Computed values

Within HSE06 ΔSCF on r2SCAN+rVV10 geometries, an O atom (in Cl4MoO; bonded to Mo) of reacted MoOCl4 (split into Cl3MoO (on O) and Cl (on Hf)) on amorphous HfO2 with 6.7 OH per nm² (coverage 0.84 per nm²) (remark: not checked against measurements; one small patch, and a learned potential made the glass; other products may be lower; less sure, as electrons probably drifted into a level that the hole pulls down) is found to have an O 1s core-electron binding energy shift (ΔCEBE) relative to O bound to Mo in an isolated MoOCl4 molecule of -2.91 eV.

Within HSE06 ΔSCF on r2SCAN geometries, an O atom (of a hydroxyl; neighbours Zn at 2.13 Å (which has 4 O), In at 2.19 Å (6 O), In at 2.20 Å (6 O); H at 1.010 Å; 1.01 Å from the defect) at interstitial H (charge +1; as a hydroxyl; nearest metals Zn at 2.4 Å, Zn at 2.6 Å, In at 2.6 Å, In at 2.8 Å and In at 3.0 Å) in amorphous In-Zn oxide (In:Zn = 1:1) (remark: a learned potential made the glass; without the cell's charged background, about 0.2 eV higher per unit of positive charge) is found to have an O 1s core-level binding energy shift relative to the O average in the defect-free film of 1.41 eV.

An O atom (bonded to 1 P at 1.61 Å and 1 Si at 1.62 Å with an angle of 143°; bonded to the added P; 4.2 Å into the amorphous SiO2 from the interface) at a Si dangling bond (backed by three O) with P in place of the Si (charge 0; 3.1 Å into the amorphous SiO2 from the interface) in a stack of SiO2-covered Si(001) was studied in HSE06 ΔSCF (remark: atoms' shifts narrowly missed their lab check; one small model of the interface), where its EB − ⟨EB⟩ for O 1s (average taken inside the amorphous SiO2 without the defect) equals -0.23 eV.

An O atom (of a hydroxyl; neighbours Zn at 2.01 Å (which has 4 O), Zn at 2.09 Å (4 O), Zn at 2.18 Å (4 O); H at 0.969 Å; 0.97 Å from the defect) at interstitial H (charge +1; as a hydroxyl; nearest metals Zn at 2.6 Å, Zn at 2.7 Å, Zn at 2.8 Å, Zn at 3.0 Å and Zn at 3.0 Å) in amorphous Ga-Zn oxide (Ga:Zn = 1:5) was studied in HSE06 ΔSCF on r2SCAN geometries (remark: a learned potential made the glass; includes a lasting rearrangement of the glass; without the cell's charged background, about 0.2 eV higher per unit of positive charge), where its O 1s core-level binding energy shift relative to the O average in the defect-free film equals 1.65 eV.

Within r2SCAN ΔSCF on r2SCAN+rVV10 geometries, an O atom (bonded to 2 H, and to Ga of the surface; donating an H bond to O) of intact adsorbed H2O on amorphous InGaZnO4 with 6.9 OH per nm² (coverage 0.86 per nm²) (remark: not checked against measurements; one small patch, and a learned potential made the glass; the surface is metastable, as it has a lower form) is found to have a ΔBE(O 1s) vs. gas-phase H2O (reference O bonded to 2 H) of -2.17 eV, an O 1s initial-state shift vs. O bound to 2 H in H2O(g) of 0.42 eV and a final-state term of ΔBE(O 1s) vs. gas-phase H2O (reference O bonded to 2 H) of -2.59 eV.

Within PBEsol ΔSCF on HSE06 geometries, an O atom (bonded to 2 Al at 1.79 to 1.83 Å and 1 Zn at 2.11 Å; 4.1 Å from the defect's centre; 0.6 Å into the amorphous Al2O3 from the interface) at an O vacancy with 2 N in place of 2 O beside it (charge +2; 1.2 Å into the amorphous Al2O3 from the interface) in a stack of amorphous Al2O3 film on amorphous InGaZn4O7 (remark: atoms' shifts narrowly missed their lab check; one small model of the interface; includes a wider rearrangement of the stack) is found to have a change in the same atom's O 1s binding energy on introducing the defect of 1.48 eV, an initial-state contribution to the O 1s core-level shift relative to the same atom without the defect of 1.44 eV and a final-state contribution to the O 1s core-level shift relative to the same atom without the defect of 0.04 eV.

An O atom (of a hydroxyl; neighbours Ga at 1.92 Å (which has 5 O), In at 2.11 Å (6 O); H at 0.967 Å; 0.97 Å from the defect) at interstitial H (charge -1; as a hydroxyl; nearest metals Ga at 2.4 Å, In at 2.6 Å, In at 2.6 Å, Ga at 2.8 Å and In at 2.9 Å) in amorphous oxide of In and Ga in the atomic ratio 2:1 was studied in r2SCAN ΔSCF (remark: a learned potential made the glass; metals trap two of the electrons, and in HSE06 such forms are almost never as stable as charge +1; without the cell's charged background, about 0.2 eV higher per unit of positive charge), where its O 1s core-level binding energy shift relative to the O average in the defect-free film equals 1.68 eV.

Within PBEsol ΔSCF on r2SCAN+rVV10 geometries, an O atom (bonded to H and C; donating an H bond to O) of intact adsorbed acetylacetone (enol) on clean GaAs(110) surface (adsorbed at an areal density of 0.74/nm²) (remark: not checked against measurements; less sure, as electrons probably drifted into a level that the hole pulls down) is found to have a core-level O 1s binding-energy shift (relative to O bonded to H and C in gaseous Hacac) of -0.06 eV.